First-principles data

Compound; Space group; System; Functional; Result
KGa2AsSe2; P-4m2; -; HSE06; calculated bandgap energy 1.70 eV
PbAsTe; P-3m1; -; r2SCAN with spin-orbit coupling; signed inversion gap at the r2SCAN level (positive if normal, negative if inverted) -1.62 eV
RbInSi2S6; I4/mcm; gap: HSE06, wavelength: 589, thickness: 500; r2SCAN+rVV10 with independent particles and HSE06's gap, at long wavelengths; "index of refraction n(λ → ∞) at the independent-particle level 2.01; Δn(ω→0) in the IPA 0.201"
YNi2SiP; I4mm; -; phonons alone in PBEsol, at 300 K; electron mean free path λ (300 K) 11.0 nm
delafossite CuCoO2; -; -; r²SCAN; calculated minimum vertical gap between the valence and conduction bands 1.56 eV
RbNaMg2F6; R3; -; PBEsol; calculated minimum vertical gap between the valence and conduction bands 6.52 eV
SrBi2O2F4; I4/mmm; window: 120 400; PBEsol; "phonon frequency ω of the strongest Raman-active mode with 120 < ω < 400 cm⁻¹ 155 cm^-1; differential Raman cross-section per unit volume of the most intense peak between 120 and 400 cm⁻¹ 107.6 10⁻⁹ per cm and steradian; total Raman scattering efficiency in the 120–400 cm⁻¹ range (excluding LO modes) 235.4 10⁻⁹ per cm and steradian; integrated intensity of the strongest Raman peak between 120 and 400 cm⁻¹ relative to the total above 50 cm⁻¹ (LO modes excluded) 41 %; highest Γ-point phonon frequency without LO–TO splitting 477 cm^-1"
CaLaH5; R-3m; -; r²SCAN; "highest Γ-point phonon frequency without LO–TO splitting 1149 cm^-1; position of the strongest IR band 608 cm^-1; relative contribution of the strongest band to the total infrared intensity 45 %; band strength A of the most intense infrared absorption 8547 km/mol per formula unit; volume-normalized sum of all IR mode intensities 222.12 km/mol per Å³"
orthorhombic WP; -; -; PBEsol, quasi-harmonic to first order; "orientationally averaged linear TEC α at T = 300 K (GGA-PBEsol) 6.3 10⁻⁶/K; average α_L (PBEsol, 300–1000 K) 7.0 10⁻⁶/K; average Grüneisen parameter at 300 K (PBEsol) 1.72"
WMoC2; P-6m2; -; r²SCAN; "1/α at 30.4 nm (TDDFT) 13.3 nm; 1/α at 58.4 nm (TDDFT) 5.0 nm; R(30.4 nm) from TDDFT 0.86 %; R(58.4 nm) from TDDFT 35.0 %"
HfS2; P4_2/mnm; -; derived from perturbation theory for the dielectric response (r2SCAN); "greatest of the three principal refractive indices 3.22; maximum principal value of the hafnium Born effective charge tensor 7.53 e"
RbSrBi; P4/nmm; temperature: 300; r2SCAN+rVV10; "r2SCAN BTE 4ph share of heat-carrying phonon scattering at T = 300 K 24 %; Λ at κ_cum/κ_L = 0.5 (r2SCAN phonon BTE, 300 K) 5.0 nm"
Li5CuSn2; I-42d; -; r²SCAN; "transparency bandwidth above the lowest plasmon energy 0.34 eV; width of the photon-energy interval showing hyperbolic behaviour 0.00 eV; C* (CIE L*C*h) 61; L* 51; a* 58; b* color value (+ yellow, − blue) -19"
KIn2Sn2; I4/mmm; -; r2SCAN, from the optical spectrum; free-carrier plasma frequency ω_p 4.36 eV
SrTa2S4; Imm2; temperature: 300; Boltzmann equation in PET-MAD (on a structure that the potential relaxed and DFT didn't); "direction-averaged lattice thermal conductivity at 300 K from the phonon BTE with a machine-learning interatomic potential 11.10 W/m·K; lattice thermal conductivity (LTC) along the highest-LTC direction, MLFF-based BTE, 300 K 16.60 W/m·K; κ_L along the lowest-κ direction at 300 K (MLIP, BTE) 5.20 W/m·K; ratio of largest to smallest principal lattice thermal conductivity at 300 K from the phonon Boltzmann equation with a machine-learnt potential 3.19; direction-averaged LTC in the isotopically pure limit at 300 K (MLP-based phonon BTE) 11.30 W/m·K; mean relative phonon linewidth at 300 K (BTE, machine-learning potential) 0.8 %"
RaZn2As2; I4/mmm; -; r2SCAN+rVV10; net magnetic moment μ 0.00 Bohr magnetons per atom